ZnPtIrZr (I-4m2) by PET-OMat-S (machine-learned potential) => formation energy -0.79 eV per atom
CoMg$_{5}$ (P4/mmm) by MS-B86bl => formation energy 0.10 eV per atom
In$_{2}$BAl$_{2}$Sb$_{5}$ (Imm2) by PET-OMat-S (machine-learned potential) => formation energy 0.06 eV per atom
ZnLaSi (I-4m2) by HSE06 hybrid DFT (remark: doubtful: it includes the strain energy of another functional's geometry) => formation energy -0.69 eV per atom